Calculated properties

ZnTe (F-43m) by PBE0 => C33 69.6 GPa, C44 32.5 GPa, C66 32.5 GPa [experimental value: C44 31.2 GPa (cubic)]
tetragonal trinickel phosphide by r²SCAN+rVV10 => ΔEf -0.4 eV/atom [experimental value: formation enthalpy -220 kJ/mol]